Computed values

At the Ziman's formula (on r²SCAN's electron-phonon coupling, with PBEsol's spin-orbit correction) level, TaPt2 in #71 (spin-orbit: if heavy) shows a rise of the phonon-limited resistivity with temperature at 300 K in r2SCAN, with any correction for spin-orbit coupling of 0.350 % per K.
According to Ziman's formula (on r²SCAN's electron-phonon coupling, with PBEsol's spin-orbit correction), K5Na2Ca2Te3 in #164 (spin-orbit: if heavy) has a rise of the phonon-limited resistivity with temperature at 300 K in r2SCAN, with any correction for spin-orbit coupling of 0.340 % per K.
According to Ziman's formula (on r²SCAN's electron-phonon coupling, with PBEsol's spin-orbit correction), AcMg2Al2 in #139 (spin-orbit: if heavy) has a rise of the phonon-limited resistivity with temperature at 300 K in r2SCAN, with any correction for spin-orbit coupling of 0.370 % per K.
At the Ziman's formula (on r²SCAN's electron-phonon coupling, with PBEsol's spin-orbit correction) level, Hf3Be2Ge2 in #71 (spin-orbit: if heavy) shows a rise of the phonon-limited resistivity with temperature at 300 K in r2SCAN, with any correction for spin-orbit coupling of 0.387 % per K.